Crystal	Space group	Case	Method	Remark	Result
monoclinic ordered Ga₀.₄Al₀.₆P₀.₂Sb₀.₄As₀.₄	C2, no. 5	-	HSE03	doubtful: it includes the strain energy of another functional's geometry	formation energy referenced to the Imm2 phases of Ga₂Al₃PAs₄ and Ga₂Al₃PSb₄ 12.33 meV/atom
Cs2MnF2Cl4	I4/mmm	(100) surface, 3.4 Å film	r²SCAN	-	VBM depth below vacuum 6.6 eV
monoclinic CaHOAt	C2/m, no. 12	-	HSE	-	theoretical width of the largest electronic gap close to E_F 3.586 eV; theoretical E_gap (HOMO-LUMO) 3.586 eV
monoclinic ordered LaIn₀.₅Ga₀.₅O₃	P2₁/c, no. 14	-	B3PW91	doubtful: it includes the strain energy of another functional's geometry	formation energy referenced to the Pnma phases of LaInO₃ and LaGaO₃ 13.92 meV/atom
orthorhombic LiCNS	Pnma, no. 62	neutral carbon antisite on the sulfur site (C_S), 32-atom cell	B1WC	-	theoretical E_gap (HOMO-LUMO) 2.363 eV; total magnetic moment per cell 2 μ_B; maximum atom-resolved spin moment 0.657 μ_B
tetragonal Ag₂Cu	P4/nmm, no. 129	-	WC	-	electronic DOS in a window of about ±0.2 eV centered on the Fermi energy 0.284 states/eV per atom
orthorhombic Ba₂F₅	Ibam, no. 72	-	GGA-PBEsol	-	formation energy -3.3 eV per atom
tetragonal AgCu	P4/mmm, no. 123	(1 1 0) slab, 6.1 Å film	r2SCAN+D4	doubtful	electronic DOS in a window of about ±0.2 eV centered on the Fermi energy 0.244 states/eV per atom
SrIr2GaSn	Cmme	Bi substituting for Sn, 1 in 6	N12	-	electronic DOS in a window of about ±0.4 eV centered on the Fermi energy 0.460 states/eV per atom
orthorhombic ordered Hg₀.₅Zn₀.₅S	Pna2₁, no. 33	substitutional phosphorus on the sulfur site (P_S) (site 1 of 2), 1 in 16	HSE	doubtful: it includes the strain energy of another functional's geometry	substitution energy 2.5 eV
trigonal KMgSbCl₆	P312, no. 149	-	HSE	doubtful	reciprocal of the direction-averaged inverse hole effective mass 8.897 m0
cubic Ta₆GaSb	Pm-3, no. 200	neutral gallium vacancy (V_Ga), 32-atom cell	r²SCAN	-	average outward movement of the atoms coordinating the defect site 0.010 angstrom; greatest distance moved by any host atom 0.011 angstrom